{"compound": "AlN (aluminum nitride)", "system": "V(N)-V(Al), charge +1, spin 1/2, about C1 symmetry, nucleus: Al with 4 N at 1.87 to 1.89 Å, 1.88 Å from the atom with the most spin", "method": "DD-PBE0 on HSE06 geometries", "²⁷Al CQ [MHz]": 3.53, "∫(ρ↑ − ρ↓) dV over the atom's Voronoi cell [electrons]": 0.005}